Compound  Case  Theory  Remark  log10 of the uptake selectivity for Ru(0001) over SiO2 (ratio of rates) at 150 °C  log10 of the uptake selectivity for Ru(0001) over SiO2 (ratio of rates) at 250 °C
clean Ru(0001) surface versus an a-SiO2 surface with 4.1 OH groups per nm²  initial uptake of dicarbonyl(cyclopentadienyl)(ethyl)ruthenium after the inhibitor (dimethylamino)trimethylsilane (100 Pa; a full layer wherever it stays), P_prec = 10 Pa  transition-state theory on rev-vdW-DF2//r2SCAN+rVV10 (no better than guessing on published processes)  this method missed its lab check on sticking probabilities; first steps on ideal surfaces, not a film's selectivity; one patch of a glass that a learned potential made; the slab has a lower form; this approach missed its lab check on selectivity; uptake on Ru(0001) is rough; uptake on SiO2 may be too high  32.0  25.9